Simulation summary

r2SCAN+U run on Co2Sr3O5Cl2 [Imm2] finished: max. atomic-sphere spin moment ms = 2.80 μB
r2SCAN meta-GGA run on Sn2Au6Si [P2_1/c] finished: plasma frequency = 4.16 eV, RMS Fermi velocity = 6.00 ×10⁵ m/s, λ × ρ0 = 18.6 ×10⁻¹⁶ Ω m², plasma frequency along the direction where it is lowest = 4.00 eV, maximum Drude plasma frequency = 4.40 eV, ρλ along the most favorable axis = 16.6 ×10⁻¹⁶ Ω m²
r2SCAN meta-GGA run on Al5Fe6Ti [C2/m] finished: mean Bader charge on titanium atoms = 1.32 e, mean Bader charge on iron atoms = -1.57 e, mean Bader charge on aluminum atoms = 1.62 e
r2SCAN+U+rVV10 run on VTlCl3 [P6_3/mmc] finished: occupied Cl 3p band center relative to the valence band maximum = -3.68 eV
r2SCAN meta-GGA run on PtLa2SrO6 [P2_1/c] finished: average QTAIM atomic volume of Sr = 15.2 Å³, average QTAIM atomic volume of La = 18.8 Å³, average QTAIM atomic volume of Pt = 12.5 Å³, average QTAIM atomic volume of O = 13.5 Å³
r2SCAN+U shifted to the HSE06 gap run on NiTlAsO4 [R-3] finished: direct absorption onset at α = 1 μm⁻¹ = 4.62 eV, calculated onset energy in excess of the band gap Eg = 0.11 eV, direct absorption onset at α = 10 μm⁻¹ = 4.78 eV, direct-transition absorption coefficient α(589 nm) = 0.00 per μm, η_max of an ideal 0.5 μm thick solar cell (direct transitions only) = 0.0 %
r2SCAN meta-GGA run on Sn3Pd4YBa2 [P-4m2] finished: Sn 5s orbital occupancy per atom = 1.5, occupied Sn 5s band centre relative to EF = -7.46 eV, Sn 5p orbital occupancy per atom = 3.1, occupied Sn 5p band centre relative to EF = -2.42 eV
r2SCAN meta-GGA run on MoVAs2 [Pmc2_1] finished: E_form = -0.4 eV atom⁻¹
r2SCAN+rVV10 run on C16H11AgF2N3O2P [P-1] finished: electron effective mass along an axis tilted 2 degrees from [10−1] = 0.85 m0, electron mass 22° off the a-axis = 18 m0
r2SCAN+U run on RhPdCo2O6 [R3] finished: valence band effective density of states Nv at 300 K = 2.2e+20 cm^-3, separation of the two highest valence bands in the VBM spin channel = 0.02 eV, energy offset to the valence-band maximum of the other spin channel = 0.18 eV
r2SCAN meta-GGA run on NbZrGeC [P-3m1] finished: bare intraband plasma frequency ħω_p = 4.13 eV, minimum unscreened ħω_p over polarizations = 3.22 eV, lowest bulk plasmon energy = 19.62 eV, opaque-surface solar absorptance α_sol = 45 %, daylight transmittance of a 10 nm film = 23 %, spectral width of the indefinite-permittivity range = 0.00 eV
r2SCAN+U run on CoZn2Ac3O9 [P-3m1] finished: calculated electronic band gap = 0.0 eV
r2SCAN meta-GGA run on Ti3Ni [Pm-3n] finished: shear modulus of elasticity = 39.5 GPa, E-modulus = 108 GPa, Poisson's ratio (μ) = 0.37, crystallographic density Dx = 5.62 g/cc, modulus of hydrostatic compression = 139 GPa, universal anisotropy index A^U = 1.2
r2SCAN meta-GGA run on MoCaON2 [P1] finished: hole effective mass mh* at 16° from the (100) normal = 0.75 m0, m*h (28° off [01−1]) = 0.96 m0, m*h (3° off [111]) = 21 m0
r2SCAN meta-GGA run on IrScGe [Pnma] finished: bulk modulus = 166 GPa
r2SCAN+U run on NaFe2HP2O8 [P-1] finished: mean Bader charge on sodium atoms = 0.91 e, mean Bader charge on iron atoms = 1.50 e, mean Bader charge on hydrogen atoms = 0.67 e, mean Bader charge on phosphorus atoms = 3.88 e, mean Bader charge on oxygen atoms = -1.54 e
r2SCAN meta-GGA run on Pd2Sc3 [P4/mbm] finished: mean atomic volume = 20 A^3/atom
r2SCAN shifted to the HSE06 gap with spin–orbit coupling run on ScSeAt [Pmmn] finished: refractive index na at 589 nm = 3.69, refractive index nb at 589 nm = 3.15, c-axis refractive index at 589 nm = 3.09
r2SCAN+rVV10 run on C14H24LiP [P-1] finished: principal component of the electric field gradient at the lithium site = -0.28 ×10²¹ V/m², ηQ(Li) = 0.02, Li NQCC (absolute value) = 0.268 MHz, highest-frequency Li NQR line = 0.134 MHz, principal component of the electric field gradient at the phosphorus site = -3.66 ×10²¹ V/m², ηQ(P) = 0.15
r2SCAN meta-GGA run on AgInGe2O6 [C2/c] finished: Ge 4s orbital occupancy per atom = 0.6, occupied Ge 4s band center relative to the valence band maximum = -8.80 eV, Ge 4p orbital occupancy per atom = 1.0, occupied Ge 4p band center relative to the valence band maximum = -5.60 eV, O 2p orbital occupancy per atom = 5.0, occupied O 2p band center relative to the valence band maximum = -4.00 eV
r2SCAN+rVV10 run on AgRbSe [P-6m2] finished: minimum silver–selenium bond distance d_min = 2.61 Å, minimum rubidium–silver bond distance d_min = 3.58 Å
r2SCAN meta-GGA run on MoW8 [I4/mmm] finished: calculated electronic band gap = 0.0 eV
r2SCAN with spin–orbit coupling run on C8H7FO3 [C2] finished: valence-band spin splitting = 0.00 meV, conduction-electron spin splitting = 0.00 meV
r2SCAN meta-GGA run on Sc3Mn2PdGe3 [Amm2] finished: plasma frequency = 1.39 eV, RMS Fermi velocity = 1.91 ×10⁵ m/s, λ × ρ0 = 51.3 ×10⁻¹⁶ Ω m², plasma frequency along the direction where it is lowest = 0.74 eV, maximum Drude plasma frequency = 2.13 eV, ρλ along the most favorable axis = 22.3 ×10⁻¹⁶ Ω m²
r2SCAN with spin–orbit coupling run on SnPb2SrCl8 [Pmmm] finished: valence-band spin splitting = 0.00 meV, valence-band spin-splitting coefficient α = 0.00 eV Å, conduction-electron spin splitting = 0.00 meV, spin-splitting coefficient αCB = 0.00 eV Å
r2SCAN meta-GGA run on SnCaGeO5 [C2/c] finished: E_form = -2.3 eV atom⁻¹
r2SCAN meta-GGA run on Sr2Pt2Ga3Sn [Cm] finished: bare intraband plasma frequency ħω_p = 4.19 eV, minimum unscreened ħω_p over polarizations = 3.54 eV, lowest bulk plasmon energy = 12.93 eV, LSPR quality factor −ε′/ε″ (λ = 633 nm) = 0.36, opaque-surface solar absorptance α_sol = 42 %, daylight transmittance of a 10 nm film = 37 %
r2SCAN meta-GGA run on Ir2Ca [P6_3/mmc] finished: ε″ (interband, 3 eV) = 13, ε″ (interband, 5 eV) = 6.5
r2SCAN+rVV10 run on Cs3Mg2CdCl9 [P-3m1] finished: average QTAIM atomic volume of Cs = 34.5 Å³, average QTAIM atomic volume of Mg = 5.6 Å³, average QTAIM atomic volume of Cd = 15.4 Å³, average QTAIM atomic volume of Cl = 29.7 Å³
r2SCAN meta-GGA run on InRh4Ti3 [R-3m] finished: shear modulus of elasticity = 38.2 GPa, E-modulus = 107 GPa, Poisson's ratio (μ) = 0.40, crystallographic density Dx = 9.04 g/cc, modulus of hydrostatic compression = 175 GPa, universal anisotropy index A^U = 3.3
r2SCAN+rVV10 run on K2CuP [Cmcm] finished: minimum copper–phosphorus bond distance d_min = 2.22 Å, shortest K–K distance = 3.29 Å
r2SCAN meta-GGA run on FeP4 [P21/c] finished: average QTAIM atomic volume of Fe = 10.5 Å³, average QTAIM atomic volume of P = 15.2 Å³